Simulation summary

Sr2MgCu3As4 (P-4m2); DFT-r2SCAN; permittivity at 633 nm (ε1): 8.9; permittivity at 633 nm (ε2): 5.4